Computed values

GGA-PBEsol predicts that ordered CdTe0.75Se0.25 [No. 186] has a mixing energy relative to CdTe and CdSe in the P63mc structure of 6.527 meV atom⁻¹.